DFT results

compound, symmetry, case, functional, remark, result
(101)-oriented α-cristobalite SiO2 with a single-silanol surface concentration of 4.9 × 10¹⁴ cm⁻², -, "C atom (in C2H5OSb; bonded to 3 H and C) of the adsorbed product of the step O-Sb(OEt)2* + H → O-Sb(OEt)* + EtOH (earlier: Sb(OEt)3 binds at O-H and loses OEt as EtOH), 0.61 nm⁻² coverage", r2SCAN on r2SCAN+rVV10 geometries, the product may have lower forms, Bader charge of C (ground state) 0.04 e
"silicon (100) surface (2×1) whose dimers each carry one hydrogen atom and one OH group, with all the groups on the same side of the row", -, "surface Si atom (bonded to 3 Si, and to Si of the adsorbate; 1.5 Å below the adsorbate-free surface's top heavy atom) beside reacted SiH2 (turned into H3OSi (with OH from the slab, on Si)), 0.85 nm⁻² coverage", PBEsol ΔSCF on r2SCAN+rVV10 geometries, "its lab check passed, but had no case like this; the surface is metastable, as it has a lower form; other products may be lower", "core-level Si 2p3/2 binding energy (from the vacuum level of the adsorbate-free surface, calibrated to one measured line) 103.71 eV; core-level Si 2p3/2 binding-energy shift (relative to the substrate's own line) 0.00 eV"
reaction Cu(hfac)(cod)* → Cu(cyclo[CH2CH2CHCHCH2CHCHCH])(hfac)* + H* on Al/Cu-terminated θ-CuAl2(101), -, "cod: 1,5-cyclooctadiene, hfac: hexafluoroacetylacetonate", harmonic transition-state theory on RPBE//rev-vdW-DF2, a bond is so stretched that an adsorbate may be little more than its pieces; it probably has a faster way to split; further bonds break past the saddle, "log10 of the backward rate constant in s⁻¹ (300 °C, per site at unit coverages) 4.4"
amorphous In-Ga-O with In:Ga = 1:5, -, "Ga atom (bonded to 4 O; 3.83 Å from the defect) at interstitial H (charge -1; as a hydroxyl; nearest metals Ga at 2.4 Å, In at 2.6 Å, Ga at 2.7 Å, Ga at 2.9 Å and Ga at 2.9 Å)", HSE06 on r2SCAN geometries, "such values missed their lab check; a learned potential made the glass; metals trap two of the electrons, and in HSE06 such forms are almost never as stable as charge +1", quadrupole coupling C_Q of ⁷¹Ga 12.3 MHz
protolytic ligand substitution of RhF6(g) with HN(CH3)2(g) that produces Rh(N(CH3)2)F5(g) and releases HF(g), -, -, transition-state theory with Eckart tunneling on PBE0-D3(BJ)//ωB97X-D3(BJ), "the same calculation in ωB97M-V missed its lab check on rates; in ωB97M-V at 300 °C it's limited by collisions, so only an upper bound; needs a change of spin, so may be far slower; overstated, as the saddle lies below the reactants", "log10 of the rate constant in cm³ molecule⁻¹ s⁻¹ (100 °C, quartet path, high-pressure limit) -9.4; log10 of the rate constant in cm³ molecule⁻¹ s⁻¹ (200 °C, quartet path, high-pressure limit) -9.4; log10 of the rate constant in cm³ molecule⁻¹ s⁻¹ (300 °C, quartet path, high-pressure limit) -9.3; log10 of the rate constant in cm³ molecule⁻¹ s⁻¹ (400 °C, quartet path, high-pressure limit) -9.3"
amorphous In-Ga-Zn oxide (In:Ga:Zn = 1:3:2), -, "In atom (bonded to 6 O; 2.83 Å from the defect) at interstitial H (charge +1; as a hydroxyl; nearest metals Ga at 2.3 Å, Zn at 2.4 Å, Zn at 2.4 Å, Ga at 2.7 Å and Zn at 2.7 Å)", HSE06 on r2SCAN geometries, "such values missed their lab check, which had only other elements; a learned potential made the glass", quadrupole coupling C_Q of ¹¹⁵In -279 MHz
pristine (110) facet of GaP, -, "reaction GaCl3(g) → GaCl2* + Cl* (dissociative adsorption; GaCl2 goes to the P atom and Cl to the Ga atom) at two bonded surface atoms (bare Ga and bare P), lateral cell size 1.25 nm²", r2SCAN+rVV10, -, length of the new Ga-P bond in the product 2.24 Å; length of the new Cl-Ga bond in the product 2.18 Å
Si on Hf's site near the interface of monoclinic HfO2(001) on amorphous SiO2, -, "5.8 Å into monoclinic HfO2 from interface 1, site bonded to 7 O", HSE06, one site in one model; a metastable level; its depth differs with its charge; this method missed its lab check, transition level above valence band of monoclinic HfO2 (+1/0) 0.81 eV; transition level below conduction band of monoclinic HfO2 (+1/0) 4.87 eV; transition level above valence band of amorphous SiO2 (+1/0) 1.37 eV; transition level below conduction band of amorphous SiO2 (+1/0) 6.10 eV
tungsten silicide, I4/mmm, "carbon diffusing interstitially, easiest diffusion direction, lying in (001)", RPBE + harmonic transition-state theory on rescaled r2SCAN geometries and vibrations, "not checked against measurements; most of the impurity would be trapped at vacancies, so a measured diffusivity would be lower", log10 of the diffusivity in m²/s (100 °C) -18.2; log10 of the diffusivity in m²/s (400 °C) -13.1; log10 of the diffusivity in m²/s (800 °C) -10.8; activation energy of diffusion (Arrhenius slope at 400 °C) 0.85 eV; log10 of the diffusion prefactor D0 in m²/s (400 °C) -6.8
theta-aluminum(III) oxide, -, "hydrogen interstitial defect complexed with a silicon-on-aluminum substitution, charge +1, spin 1/2, on the Al site with 4 O at a mean 1.77 Å, about C1 symmetry, nucleus: Si with 4 O at 1.66 to 1.70 Å, part of the defect, 1.92 Å from the atom with the most spin", r2SCAN on HSE06 geometries, this charge is never the stable one; the isotropic part lacks core polarization, isotropic ²⁹Si hyperfine coupling a -28.5 MHz; axial ²⁹Si hyperfine coupling b (A∥ = a + 2b) -10.3 MHz
c-diindium trioxide, -, "technetium-on-indium substitution, charge +3, spin 1/2, on the In site with 6 O at a mean 2.19 Å, about C2 symmetry, nucleus: In with 6 O at 2.10 to 2.39 Å, 3.92 Å from the atom with the most spin, mean of 2 alike", PBEsol on HSE06 geometries, "the sign means little, as η is near 1", quadrupole coupling eQVzz/h of ¹¹⁵In -169 MHz
Mo(110) slab with a p(2×1) array of O adatoms in threefold-coordinated hollows (½ monolayer), -, "C atom (bonded to 2 H, O and C; C-O 1.44 Å, C-C 1.51 Å; one of 2 alike) of intact adsorbed Si(OEt)4, 0.89 nm⁻² coverage", r2SCAN on r2SCAN+rVV10 geometries, "at best metastable, as a reacted form is lower; the hole is probably overscreened in this small cell", "Bader charge of C (with the core hole, counting its charge) -0.59 e; adsorbate's gain of Bader electrons with the core hole (which overstates the charge transfer) 0.28"
(111)-oriented Cu2O with a clean surface, -, "reaction Cu* + NbCl5(g) → [1 Nb in Cu's place, with 4 Cl adsorbed]* + CuCl(g) at a top Cu atom (originally bonded to 1 O), A = 1.24 nm² per surface cell", HSE06-D3(BJ)//r2SCAN+rVV10, not checked against measurements; a state may be metastable; another spin state is close in energy; its electronic state is in doubt, reaction energy of the conversion -2.66 eV
zinc-blende gallium monoarsenide, F-43m, "gold-on-gallium substitution, lowest formation energy configuration for each q", HSE06, -, transition level above the valence band top at a hydrostatic volume change of -1.5% (-1/-2) 0.725 eV; transition level above the valence band top at a hydrostatic volume change of +1.5% (-1/-2) 0.696 eV; transition level above the valence band top at -2% biaxial strain in the (001) plane in the most favourable orientation (-1/-2) 0.723 eV; transition level above the valence band top at +2% biaxial strain in the (001) plane in the most favourable orientation (-1/-2) 0.673 eV; transition level above the valence band top at -1% strain under uniaxial stress along [110] in the most favourable orientation (-1/-2) 0.703 eV; transition level above the valence band top at +1% strain under uniaxial stress along [110] in the most favourable orientation (-1/-2) 0.703 eV
"hydroxylated monoclinic HfO2(-111), with 2.3 terminal OH and 2.3 bridging OH per nm²", -, "band of the S-O stretch of O bonded to S (one mode per cell) at the reacting site after the step OH* + MeSO3H → O3SMe* + H2O, 1.3 nm² cell", r2SCAN+rVV10, such values missed their lab check in r2SCAN+rVV10; the product may have lower forms, harmonic wavenumber 1252 cm-1; harmonic wavenumber with D in place of H 1249 cm-1
amorphous 3:2:1 indium-gallium-zinc oxide, -, "O atom (bonded to 2 In and 2 Ga; 3.95 Å from the defect) at an O vacancy holding two H (charge +2; as one H on metal and a hydroxyl; the missing O was bonded to 2 In and 1 Ga; nearest metals In at 2.0 Å, In at 2.1 Å, Ga at 2.8 Å, Ga at 3.0 Å and Ga at 3.4 Å)", LAK on r2SCAN geometries, such values missed their lab check; a learned potential made the glass, quadrupole coupling C_Q of ¹⁷O -2.06 MHz
insertion reaction HfF4 + SiHCl → Hf(SiHClF)F3 in the gas phase, -, -, PBE0-D3(BJ)//ωB97X-D3(BJ), the same calculation in ωB97M-V missed its lab check on transition metals' reaction enthalpies; an atom bridges the metal and another atom in the product, reaction enthalpy at 298 K -109.1 kJ/mol
the reaction AlH3(N(CH3)3)* → AlH2(N(CH3)3)* + H* on Al-terminated γ-TiAl(110) precovered with 3.7 N(CH3)2 per nm², -, 1.37 nm² cell, harmonic transition-state theory on optB88-vdW//rev-vdW-DF2, "the same calculation in rev-vdW-DF2 missed its lab check on clean surfaces' barriers; the layer rearranges into a higher form than its reference, and a lower one may exist; may be too fast, as any rise to the separated fragments isn't counted", "log10 of the reaction probability per collision from the gas (300 °C, if the layer doesn't block it) 0.0"
La2Si2O7 in non-crystalline form, -, "reaction La-O + CH3OH → La-OCH3 + H-O of one molecule with one La-O bond, at one 2.16 Å bond picked for a low transition state and for a low product, with the attacked La bonded to 6 O, and the leaving O to 3 La at angles of 127° and 138° to the bond, with the molecule beside it, before it reacts", r2SCAN+rVV10, a learned potential made the glass; other bonds change too; the starting state may be no true minimum, Bader charge of the attacked La 2.19 e; Bader charge of the leaving O -1.31 e; Bader charge of the molecule's O -1.25 e; Bader charge of the transferred H 0.66 e
wurtzite AlN, P63mc, "Si on Al's site next to a vacancy of Al, net spin 2 μB at charge 0 and 1 μB at charge -1", HSE06, -, transition level above valence band (0/-1) 2.00 eV; transition level below conduction band (0/-1) 3.60 eV
the reaction CH3CH2OH* → CH2CH2OH* + H* on Ru(0001) precovered with 1.9 (MeCp) per nm², -, 1.59 nm² cell, harmonic transition-state theory on RPBE//rev-vdW-DF2, -, "log10 of the backward rate constant in s⁻¹ (300 °C, per site at unit coverages) 4.0"
antiparallel bilayer of MgCl2 on SnS2 with its upper layer shifted 5/12 of the cell's long diagonal from AbC CbA stacking, -, "site labels read bottom to top with capitals for anions, layers strained to one common lattice, AbC AcB stacking at 1/3", r2SCAN+rVV10, not checked against measurements, energy relative to AbC AcB stacking 6.42 meV per unit cell; interlayer spacing between the facing atomic planes 3.206 Å; electrostatic potential step (vacuum above minus below) 76.4 mV
reaction Ta((CH3)3CN)(N(CH3)2)3(NH2)* + H* → Ta((CH3)3CN)(N(CH3)2)2(NH2)* + HN(CH3)2* on N-terminated ε-TaN(10-11), -, -, r2SCAN+rVV10//rev-vdW-DF2, "the same calculation in rev-vdW-DF2 missed its lab check; only an estimate, as no saddle converged; further bonds break past the saddle", activation barrier from the separately adsorbed reactants 2.06 eV
beta-Si3N4, P63/m, "Ge on Si's site next to P on Si's site, charge 0, spin 1/2, about C1 symmetry, nucleus: P with 4 N at 1.57 to 1.67 Å, part of the defect, 3.07 Å from the atom with the most spin", PBEsol on HSE06 geometries, this charge is never the stable one, net spin on the atom (in its Voronoi cell) 0.053 electrons
reaction AlH3(N(CH3)3)* → AlH3* + N(CH3)3* on Al/Ir-terminated IrAl(110) precovered with 15.6 Ir per nm², -, lateral cell area: 1.02 nm², harmonic transition-state theory on r2SCAN+rVV10//rev-vdW-DF2, "the same calculation in rev-vdW-DF2 missed its lab check on clean surfaces' barriers; no saddle, and the path may rise further; may be too fast, as any rise to the separated fragments isn't counted", log10 of the reaction probability per collision from the gas (300 °C) 0.0
amorphous In-Ga-O with In:Ga = 3:1, -, "In atom (bonded to 6 O; 3.77 Å from the defect) at an O vacancy holding one H (charge +1; as H on metal; the missing O was bonded to 3 In and 1 Ga; nearest metals In at 2.0 Å, In at 2.4 Å, Ga at 2.5 Å, In at 2.6 Å and In at 2.8 Å)", HSE06 on r2SCAN geometries, "such values missed their lab check, which had only other elements; a learned potential made the glass; includes a lasting rearrangement of the glass; the sign means little, as η is near 1", quadrupole coupling C_Q of ¹¹⁵In -172 MHz
an O vacancy near the interface of HfO2 on Ge(001), -, "1.2 Å into the amorphous HfO2 from interface 1, the upper (001) face of Ge against HfO2, total charge +1, reaction: H in the O vacancy → the vacancy + H on a nearby anion", r2SCAN + transition-state theory with a kT/h prefactor, one path at one site in one model; the products have a lower arrangement; not checked against measurements, log10 of the zero-point-corrected reverse rate per second (at 125 °C) 9.8; log10 of the zero-point-corrected reverse rate per second (at 400 °C) 11.3
amorphous In-Zn oxide (In:Zn = 2:1), -, "O atom (of a hydroxyl; neighbours Zn at 2.02 Å (which has 4 O), Zn at 2.09 Å (4 O), In at 2.33 Å (6 O); H at 0.967 Å; 0.97 Å from the defect) at interstitial H (charge +1; as a hydroxyl; nearest metals Zn at 2.4 Å, Zn at 2.5 Å, Zn at 2.5 Å, In at 2.8 Å and Zn at 2.9 Å), 1 eV broadening, energy scale calibrated to ZnO's measured peak", r2SCAN with half a core hole, not checked against measurements; a learned potential made the glass, peak cross-section of the O K-edge absorption (the only peak) 1.30 Mb
Re diffusion along the Σ5(310)[001] STGB in fcc Rh, -, -, PBEsol, the same calculation in r2SCAN missed its lab check, migration barrier of the pair of substitutional Re and a vacancy on Rh sites (along [001]) 1.27 eV; migration barrier of the pair of substitutional Re and a vacancy on Rh sites (along [1-30]) 1.32 eV; migration barrier of the Re interstitial or interstitialcy (along [001]) 0.43 eV; migration barrier of the Re interstitial or interstitialcy (along [1-30]) 0.77 eV
"SiH2CH3/C54-TiSi2(111) (Si termination, Ti precoverage 17.6 nm⁻²)", -, lateral cell area: 1.36 nm², rev-vdW-DF2, the program warned about an electronic state; an adsorbed state may be short-lived, shortest bond from adsorbate Si to surface Ti 2.49 Å; shortest bond from adsorbate H to surface Ti 1.97 Å; longest C-H bond length within the adsorbate 1.12 Å; C-Si bond length within the adsorbate 1.93 Å; longest Si-H bond length within the adsorbate 1.65 Å
C diffusion along the Σ5(210)[001] STGB in fcc Ag, -, -, RPBE, the same calculation in r2SCAN missed its lab check, energy of the substitutional C above the most stable state of C there 0.30 eV; energy of the interstitial C above the most stable state of C there 0.00 eV
Co(0001) clean surface, -, "reaction SiH3(NiPr2) → SiH3* + NiPr2* (dissociative adsorption), lateral cell area of 0.84 nm²", r2SCAN+rVV10, crowded by its periodic images, zero-point correction to the reaction energy (from the separated reactants to the product) -0.15 eV